| compound | space group | system | functional | remark | result |
|---|---|---|---|---|---|
| the reaction Al(CH3CH(CH2)CH3)2I* → Al(CH3CH(CH2)CH3)2* + I* on Al-terminated Al3Ti(110) | - | - | harmonic transition-state theory on optB88-vdW//rev-vdW-DF2 | the same calculation in rev-vdW-DF2 missed its lab check on barriers; no saddle, as the path falls straight to the products; further bonds break past the saddle | log₁₀ of the forward rate constant kf (s⁻¹) at 200 °C 12.3; log₁₀ of the forward rate constant kf (s⁻¹) at 300 °C 12.3; log₁₀ of the forward rate constant kf (s⁻¹) at 400 °C 12.3; base-10 logarithm of the per-site reverse rate constant in s⁻¹ at 300 °C and unit coverages 9.8 |
| a free-standing (011) film of 8 cation layers cut from polar orthorhombic (Pca21) ZrO2 | - | polar axis c, with 1 HF taken up on each face per 38 Å² cell | r2SCAN on r2SCAN+rVV10 geometries | not checked against measurements; includes the effect of the field from its faces' net charge; the bare film is only metastable; it may have no barrier to the lower form; only metastable | binding energy per adsorbed HF relative to the pristine film (negative for favorable binding) -2.468 eV |
| amorphous InGaO_x (In/Ga = 1/2) | - | Ga atom (bonded to 5 O; 3.42 Å from the defect) at an O vacancy holding two H (charge 0; as two H on metals; the missing O was bonded to 3 Ga; nearest metals Ga at 1.9 Å, Ga at 2.3 Å, Ga at 2.7 Å, Ga at 3.0 Å and Ga at 3.3 Å) | DFT-r2SCAN | such values missed their lab check; a learned potential made the glass; includes a lasting rearrangement of the glass | gallium-71 quadrupolar coupling C_Q 9.3 MHz; quadrupole asymmetry parameter η 0.17 |
| interstitial O near the interface of Al2O3 on Ge(001) | - | 0.1 Å into the amorphous Al2O3 from interface 2, the lower (001) face of Ge against Al2O3, bonded to 1 Al + 2 Ge at charge 0, bonded to 2 Ge at charge -2, Fermi level at the VBM of Ge, against O2 molecules | DFT-HSE06 | one site in one model; includes a wider rearrangement of the stack; its rebonding leaves an atom further out short of a bond; the defect moves or rebonds away from this site; not converged with the cell's size; not checked against measurements | E_form(q = -1) -0.13 eV; E_form(q = -2) 0.32 eV |
| 4H-SiC | P63mc | Si on C's site next to Si on C's site, 4H polytype, charge 0, Cs symmetry, local vibrational mode: the 5th highest of 5, in a phonon gap | DFT-r2SCAN | its lab check passed, but had no case like this | mode frequency (harmonic) 650 1/cm; harmonic frequency with the defect's ²⁸Si replaced by ³⁰Si 645 1/cm |
| amorphous SiO2 with 4.1 OH/nm² | - | band of the Si-O stretch of OH bonded to Si (mixed with the motion of the slab's own bonds; the lower in wavenumber of 2 such; 2 modes per cell) at the reacting site before the step O-H* + O-HfBr3* → (O)2HfBr2* + HBr (earlier: HfBr4 binds at O-H and loses Br as HBr), 1.5 nm² cell | DFT-PBEsol | not checked against measurements; one small patch, and a learned potential made the glass | out-of-plane IR intensity per cell 50 km/mol |
| bare (10-10) surface of GaN | - | etch step PF3(g) → F (on 1 Ga) + PF2 (on 1 Ga and 1 N), with the surface's Ga-N formed, and Ga-N parted (PF3 breaking its P-F bond), 0.99 nm² cell | RPBE//r2SCAN+rVV10 | not checked against measurements | ΔE_rxn from isolated reactants to product -1.13 eV |
| Ga2O3 in the amorphous phase | - | O atom (bonded to 3 Ga; 3.84 Å from the defect) at interstitial H (charge -1; as a hydroxyl; nearest metals Ga at 2.4 Å, Ga at 2.5 Å, Ga at 2.7 Å, Ga at 3.3 Å and Ga at 3.3 Å) | LAK on r2SCAN geometries | such values missed their lab check; a learned potential made the glass; metals trap two of the electrons; includes a lasting rearrangement of the glass | ¹⁷O quadrupolar coupling constant C_Q 6.41 MHz |
| gaseous Ti(CF3)4 | - | name: tetrakis(trifluoromethyl)titanium | G0W0@ωB97X-D3(BJ)//ωB97X-D3(BJ) | not checked against measurements | EB of occupied level 1 (numbered from the HOMO, degenerate levels grouped) 12.1 eV; EB of occupied level 2 (numbered from the HOMO, degenerate levels grouped) 12.1 eV; EB of occupied level 3 (numbered from the HOMO, degenerate levels grouped) 15.8 eV; EB of occupied level 4 (numbered from the HOMO, degenerate levels grouped) 16.4 eV; EB of occupied level 5 (numbered from the HOMO, degenerate levels grouped) 17.3 eV; EB of occupied level 6 (numbered from the HOMO, degenerate levels grouped) 19.5 eV |
| amorphous InZnO_x (In/Zn = 5/1) | - | O atom (bonded to 3 In; to 4 In without the defect; 1.44 Å from the defect) at an O vacancy (charge +2; the missing O was bonded to 4 In; nearest metals In at 2.2 Å, In at 2.2 Å, In at 2.4 Å, In at 2.4 Å and In at 3.0 Å) | LAK on r2SCAN geometries | such values missed their lab check; a learned potential made the glass | ¹⁷O quadrupolar coupling constant C_Q -2.99 MHz |
| clean Ir(111) surface | - | band of the Ta-Cl stretch of Cl bonded to Ta (one mode per cell) at the reacting site after the step TaCl5 → TaCl4* + Cl*, 1.0 nm² cell | rev-vdW-DF2 | the product may have lower forms | average bond length for the stretching mode 2.301 Å |
| reaction of H3PO4 in water that breaks the Si-O bond of Si(OH)3-OSi(CH3)3 (cluster model of a silylated oxide or low-k film) | - | 3 further explicit waters, etchant at 1 mol/L, associative path | ωB97M-V/SMD//B3LYP-D4 | this method missed its lab check | electronic energy change on forming the reactant complex from the isolated reactants -58.4 kJ mol⁻¹; electronic energy change from the separated reactants to the first transition state (forming the Si-O bond) -16.8 kJ mol⁻¹; electronic energy change from the separated reactants to the first intermediate (adduct) -15.8 kJ mol⁻¹; relative electronic energy of TS2 (H transfer, separated reactants as zero) -4.6 kJ mol⁻¹; electronic energy of the adduct intermediate IM2 with respect to the separated reactants -31.9 kJ mol⁻¹; E_elec(TS3, H transfer) − ΣE_elec(isolated reactants) 5.0 kJ mol⁻¹ |
| gaseous Pt(CO)2(py)⁺ | - | doublet, cation of: dicarbonyl(pyridine)platinum | ωB97X-D3(BJ) | - | shortest centre–ligand Pt–C bond distance 1.929 Å; longest Pt–C distance from the central atom to a ligand 1.989 Å; r(Pt-N) 2.090 Å; angle subtended at Pt by two C atoms 99 °; narrowest C–Pt–N angle 98 °; widest C–Pt–N angle 163 ° |
| Zr(NMe2)4 adsorbed on clean Cu(100) | - | coverage 0.99 per nm², intact | rev-vdW-DF2 | - | shortest Zr(adsorbate)-Cu(surface) bond length 2.94 Å |
| beta-Si3N4 | - | Sr replacing Si (Sr_{Si}), charge -2, Sr relaxed off the site, like an interstitial beside a vacancy, no free-carrier scattering, 1e20 defects/cm³ | r2SCAN + T-matrix and Boltzmann transport | this method missed its lab check on dopants that give free carriers; the defect's scattering is probably a little low; this method makes the pure crystal's conductivity far too high | mean defect scattering rate of 2 THz phonons 3.7 ns⁻¹; mean defect scattering rate of 3 THz phonons 90 ns⁻¹; mean defect scattering rate of 4 THz phonons 150 ns⁻¹; mean defect scattering rate of 6 THz phonons 170 ns⁻¹; mean defect scattering rate of 8 THz phonons 240 ns⁻¹; mean defect scattering rate of 12 THz phonons 200 ns⁻¹ |
| NiSi2 | Fm-3m | migration of the Ta interstitial | DFT-r2SCAN | - | net atomic charge of Ta from Bader analysis, lowest-energy state 0.81 e; μ(Ta) in the lowest-energy state 0 μ_B; relaxation volume Ω_rel of the lowest-energy state 18.1 Å³; closest Ta-Si contact in the lowest-energy structure 2.50 Å; closest Ta-Ni contact in the lowest-energy structure 2.80 Å |